Computed values

hexagonal ScPtNiGa intermetallic [P-6m2, #187], (11-20)-oriented surface, 10.4 Å film; BEEF-vdW; E_vac − E_F 4.39 eV
rhombohedral La4Zn3Ga intermetallic [R-3m, #166]; WC; density of states within about 0.4 eV of the Fermi energy 0.954 states/eV per atom
tetragonal zirconium titanium palladium oxide ZrTi2PdO [I4/mcm, #140]; r2SCAN; density of states within about 0.4 eV of the Fermi energy 0.761 states/eV per atom
Pd4In3 [R-3]; r2SCAN; a-axis length 12.19 angstrom; c-axis length 5.596 angstrom
cubic strontium zirconium aluminum oxide Sr2ZrAlO6 [Fm-3m, #225], point defect V_Zr^{×}, 40-atom cell, from the pure elements; PBEsol; formation enthalpy 16.75 eV
tetragonal zirconium platinum silicide Zr4PtSi [P4/mcc, #124]; PBEsol; E_f -0.78 eV per atom
monoclinic ordered Hg0.25Zn0.75Se [Cm, #8], point defect Al_Hg (site 2 of 2), 16.7% Al; LDA; calculated max. energy gap near E_F 0.421 eV; calculated electronic gap between occupied and empty levels 0.000 eV
LiCl2 [P-1], (100) surface, 17.5 Å film; r2SCAN; conduction band minimum below the vacuum level 4.20 eV
CoI3 [C2/m]; LDA; effective mass of electrons 1.16 m_e
rhombohedral Hf3ZrC2N2 [R3m, #160], point defect B_C (next to 3 Hf and 3 Zr), 1 in 8; PBEsol; density of states within about 0.4 eV of the Fermi energy 0.228 states/eV per atom
trigonal In5AlN2As4 [P3m1, #156], point defect Sn_As (site 1 of 4), 1 in 12; MS0 (remark: doubtful: it includes the strain energy of another functional's geometry); ΔE_sub 1.41 eV
tetragonal TiFe2Al intermetallic [P4/mmm, #123], point defect Cd_Al, 25% Cd; PBEsol+DMFT; largest long-lived d-shell local moment in the paramagnetic state 0.488 Bohr magnetons; instantaneous d-shell moment (maximum over sites) 1.745 Bohr magnetons